Computed values

HSE06 hybrid DFT gives V substituting for Cd in CdCN2 (R-3m) (12.5% V) an a-axis length of 3.536 Å, a c of 14.45 Å, an average of the 6 shortest interatomic distances from the doping site of 2.249 Å and a change in average atomic volume of -2.188 %. HSE06 hybrid DFT predicts that Ba3In2O4S2 (I4/mmm) has an a-axis length of 4.305 Å, a c of 23.78 Å, a density of 5.799 g/cm^3, a mean nearest-neighbour distance of 2.453 Å and a shortest interatomic distance of 2.187 Å. r2SCAN meta-GGA predicts that rhombohedral Cd<sub>3</sub>S<sub>2</sub>Se (#146) has an a-axis length of 7.317 Å and a c of 20.63 Å. r2SCAN meta-GGA gives Au substituting for Zn in AgZn2AlS4 (I-42m) (1 in 8) an a-axis length of 5.593 Å, a c of 10.52 Å, an average of the 4 shortest interatomic distances from the doping site of 2.463 Å and a change in average atomic volume of 0.944 %.